DFT results

RhClI2, sheet
functional: r²SCAN
ionisation energy: 6.02 eV

PbCdZn2Se4(100) slab (I-4), 12.2 Å thick film
functional: HSE06
remark: doubtful: the cells may differ in a second way, such as a distortion that only some of them made, so their differences needn't come from the stated change
ionisation energy: 5.72 eV

In4AlAs2Sb3(100) slab (Imm2), 4.4 Å thick film
functional: LDA
ionisation energy: 4.87 eV

CsHgFCl2(010) slab (P21/m), 11.2 Å thick film
functional: sX-LDA
ionisation energy: 7.31 eV

CsVSSe2(010) slab (P-1), 13.1 Å thick film
functional: HSE06
ionisation energy: 4.42 eV

SrCa5O6(010) slab (C2/m), 5.1 Å thick film
functional: GGA-PBEsol
ionisation energy: 3.30 eV

Bi2AsS2 (C2/m), (010) surface, 4.0 Å film
functional: r²SCAN
ionisation energy: 5.15 eV

MnHfF6(10-10) slab (R-3), 6.7 Å thick film
functional: PBEsol+U
ionisation energy: 7.83 eV

CsClF(110) slab (I4/mmm), 9.0 Å thick film
functional: HSE06
ionisation energy: 7.17 eV

AgBO2 (I-42d), (110) surface, 14.8 Å film
functional: LDA
ionisation energy: 6.06 eV

Ba2NiF6(10-10) slab (P-3m1), 9.9 Å thick film
functional: r²SCAN
ionisation energy: 4.19 eV

HgTlCl (P4/nmm), (100) surface, 8.7 Å film
functional: HSE06
ionisation energy: 5.35 eV